First-principles data

- elementary step Mo(CH3)I3* + * → MoI3* + CH3* on Mo(110): harmonic transition-state theory on optB88-vdW//rev-vdW-DF2 (remark: the same calculation in rev-vdW-DF2 missed its lab check on barriers; DFT didn't follow the whole path; the saddle is mainly another motion than the bond's breaking; further bonds break past the saddle) log10 of the forward rate constant in s⁻¹ (200 °C) 6.9, log10 of the forward rate constant in s⁻¹ (300 °C) 7.8, log10 of the forward rate constant in s⁻¹ (400 °C) 8.5
- dissociation of adsorbed CO2 into adsorbed CO and O on O-precovered Ru(10-15) (8.9 O atoms per nm²), 1.35 nm² of surface per periodic cell: harmonic transition-state theory on rev-vdW-DF2 (remark: this method missed its lab check on clean surfaces' barriers; the barrier may be too high, as the path starts above the reactants' lowest state; the layer rearranges into a higher form than its reference, and a lower one may exist; the search may have missed a lower arrangement of the layer) log10 of the forward rate constant in s⁻¹ (200 °C) 1.8, log10 of the forward rate constant in s⁻¹ (300 °C) 3.5, log10 of the forward rate constant in s⁻¹ (400 °C) 4.7, log10 of the reaction probability per collision from the gas (300 °C, if the layer doesn't block it) -8.4